Simulation summary

CaGa$_2$As$_2$ (space group R$\bar{3}$m) was studied in WC, where its cell volume per atom equals 23.0 Å³ per atom.